Q: What does DFT-PBEsol give for palladium monoantimonide (F-43m, No. 216)?
A: The density of electronic states g(E) within roughly 0.2 eV on either side of the Fermi level is 0.714 states/eV per atom and the E − E(P63/mmc) is 471.9 meV/atom.

Task: estimate the optB88-vdW result for HfMoN2 (P-3m1, No. 164) (+0.75% uniaxial strain parallel to [1-100]).
Answer: density of electronic states g(E) within roughly 0.2 eV on either side of the Fermi level 0.329 states/eV per atom

Q: What does DFT-PBE give for SiTa (I-4m2, No. 119)?
A: The density of electronic states g(E) within roughly 0.2 eV on either side of the Fermi level is 0.522 states/eV per atom and the Fermi velocity averaged over the Fermi surface is 6.412 10⁵ m/s.

Task: estimate the DFT-PBEsol result for AuNiSi4 (P4/mmm, No. 123) (P = 1.5 GPa) (remark: doubtful).
Answer: density of electronic states g(E) within roughly 0.2 eV on either side of the Fermi level 0.373 states/eV per atom

Task: estimate the DFT-PBEsol result for LaAgSb2 (P4/nmm) (+1.2% biaxial strain in the (100) plane) (remark: doubtful).
Answer: density of electronic states g(E) within roughly 0.2 eV on either side of the Fermi level 0.254 states/eV per atom

As measured, unstrained Fe0.5Ni0.5 (alloy, Fm-3m) has an ordered moment of 2.54 μB (single crystal, for Fe, 300 K, disordered, neutron scattering).
Task: estimate the DFT-PBEsol result for FeNi (Pmmn, No. 59) (+2% (001) biaxial strain).
Answer: density of electronic states g(E) within roughly 0.2 eV on either side of the Fermi level 0.926 states/eV per atom, Fermi velocity averaged over the Fermi surface 2.783 10⁵ m/s, spin polarization near EF -60.49 %, maximum local spin moment 2.537 Bohr magnetons and mean in-plane stress σ∥ (positive = tensile) 7.024 GPa

Task: estimate the DFT-PBE result for platinum monosilicide (P6_3mc, No. 186) (remark: doubtful).
Answer: density of electronic states g(E) within roughly 0.2 eV on either side of the Fermi level 0.321 states/eV per atom and Fermi velocity averaged over the Fermi surface 9.443 10⁵ m/s

Task: estimate the rev-vdW-DF2 result for SnMoSe4 (P-6m2).
Answer: density of electronic states g(E) within roughly 0.2 eV on either side of the Fermi level 0.321 states/eV per atom